First-principles data

Calculations on the Mg_{Ga}–Mg_{Ga} pair in zinc blende GaP (F-43m, cubic) (charge -1, spin 1/2, about C2v symmetry, nucleus: P with 4 Ga at 2.36 to 2.37 Å, 7.71 Å from the atom with the most spin, mean of 2 alike) with DD-PBE0 on HSE06 geometries (remark: probably depends on the cell's size; the isotropic part lacks core polarization) yield an isotropic hfcc a(³¹P) of 6.59 MHz and an axial hyperfine parameter b of phosphorus-31 (with A∥ = a + 2b) of 10.7 MHz.